formula & system & functional & remark & result \\
\hline
CH$_{2}$CHCHC surface species on a Ni$_{2}$Al$_{3}$(10$\bar{1}$1) slab with aluminum termination & - & optB88-vdW//rev-vdW-DF2 & the same calculation in rev-vdW-DF2 missed its lab check & ΔE$_{f}$ [CH$_{4}$(g)/H$_{2}$(g) reference] 3.19 eV \\
atomic F overlayer on RuAl(100) with Al termination & 5.6 F atoms/nm² & rev-vdW-DF2 & this method missed its lab check on pure metals; has an imaginary mode, so a lower structure may lie near & mean E$_{ads}$ per F from HF(g) with release of ½ H$_{2}$(g), negative for exothermic adsorption -1.90 eV \\